First-principles data

When an O atom (bonded to 3 Ga; 2.94 Å from the defect) at interstitial H (charge -1; as a hydroxyl; nearest metals Ga at 2.5 Å, Ga at 2.5 Å, Ga at 2.7 Å, Ga at 2.9 Å and Ga at 3.1 Å) in amorphous Ga2O3 is calculated with r2SCAN (remark: not checked against measurements; a learned potential made the glass; metals trap two of the electrons; without the cell's charged background, about 0.2 eV higher per unit of positive charge; with the core hole its sign may differ), the initial-state ΔBE(O 1s) vs. the O mean in the defect-free film is -0.01 eV and the defect-induced initial-state shift in the O 1s binding energy of the same atom is -0.27 eV.
We ran r2SCAN+rVV10//rev-vdW-DF2 on the reaction SiH2SiH2* → 2 SiH2* on Si-terminated Mo3Si(110) precovered with 4.4 Cl per nm² (1.35 nm² cell) (remark: not checked against measurements) and found that its ΔrE for separately adsorbed species is -0.37 eV.
We ran LAK on r2SCAN geometries on an O atom (bonded to 2 Ga and 1 Zn; 3.68 Å from the defect) at interstitial H (charge -1; as a hydroxyl; nearest metals Zn at 2.3 Å, Zn at 2.4 Å, Zn at 2.4 Å, Zn at 2.7 Å and Ga at 2.9 Å) in Ga-Zn-O in the amorphous phase (Ga:Zn at. ratio 1:2) (remark: such values missed their lab check; a learned potential made the glass; it may ionize in a larger cell; metals trap two of the electrons, and in HSE06 such forms are almost never as stable as charge +1; includes a lasting rearrangement of the glass) and found that its oxygen-17 quadrupolar coupling C_Q is 4.62 MHz.
When a Si atom (bonded to 4 Si at 2.36 to 2.39 Å; 2.7 Å from the defect's centre; 4.8 Å into the Si from the interface) at interstitial H (charge -1; 7.4 Å into the Si from the interface) in a stack of Si₄O₅N₂ on (001) silicon is calculated with HSE06 ΔSCF (remark: atoms' shifts narrowly missed their lab check; one small model of the interface; the frozen core made Si's shifts 12% too large in test molecules), the Si 2p chemical shift relative to the same atom in the absence of the defect is -0.64 eV.
We ran r2SCAN on a defect pair of Ca replacing Hf and the O vacancy in m-hafnia (energetically preferred configuration in each charge state) (remark: not checked against measurements) and found that its relaxation volume at charge -2, Fermi level at the top of the valence band is 7.0 Å³, its relaxation volume for q = -2, EF at the CBM is 5.3 Å³, its change in formation energy per unit tensile biaxial strain in the (001) plane for charge state -2 with the Fermi level at the valence band maximum is -168 meV/% and its formation energy change per unit tensile strain under [100] uniaxial stress, q = -2, EF at the valence band maximum is -109 meV/%.
When Au replacing Al in aluminum nitride (charge 0, spin 1, about C1 symmetry, nucleus: Al with 4 N at 1.87 to 1.90 Å, 3.14 Å from the atom with the most spin) is calculated with DD-PBE0 on HSE06 geometries, the quadrupole coupling constant CQ(²⁷Al) is 3.10 MHz and the Voronoi spin population of the atom is 0.001 electrons.
We ran PBEsol ΔSCF on r2SCAN+rVV10 geometries on a C atom (bonded to 2 H, O and C; one of 4 alike) of intact adsorbed Hf(OEt)4 on amorphous Al₂O₃ bearing 7.2 OH groups per square nanometer (surface coverage 0.45 nm⁻²) (remark: not checked against measurements; one small patch, and a learned potential made the glass; the surface is metastable, as it has a lower form; a bond of the surface opens) and found that its core-level C 1s binding-energy shift (relative to C bonded to 2 H, O and C in gaseous Hf(OEt)4) is -1.01 eV.
When gaseous Cu(N(CH3)2)(dmap) (dmap: 1-dimethylamino-2-propoxide) is calculated with ωB97M-V//ωB97X-D3(BJ), the ground-state spin multiplicity is 2.